Computed values

PBE+D3(BJ) predicts that a sheet of PbMnCl2I2 in P2/m (2 layers) has a cleavage energy E<sub>cl</sub> of 0.22 J m-2.

PBE+D3(BJ) predicts that a 2D sheet of 1T-SnSe<sub>2</sub> (N = 5 layers) has a cleavage energy E<sub>cl</sub> of 0.38 J m-2.

PBE+D3(BJ) predicts that a 2D sheet of monoclinic ordered Sb<sub>2</sub>Se<sub>1.5</sub>Te<sub>1.5</sub> in #12 (N = 2 layers) has a cleavage energy E<sub>cl</sub> of 0.44 J m-2.

DFT-LDA predicts that a 2D sheet of monoclinic InBiSe<sub>3</sub> in #12 (layer count 1) has a cleavage energy E<sub>cl</sub> of 0.23 J m-2.